Calculated properties

According to r2SCAN, Co₃Ir (Pm3̄m, #221) has a computed bandgap of 0.0 eV. At the r²SCAN+rVV10 level, iron telluride (FeTe) (Cmme, #67) shows a G-modulus of 18 GPa and a Young modulus of 42 GPa. At the r²SCAN+D4 level, Li₂HfI₆ (R3̄, #148) shows a G-modulus of 8 GPa and a Young modulus of 20 GPa. According to r2SCAN, Sr2Cr3As2O2 (I4/mmm) has a computed bandgap of 0.0 eV.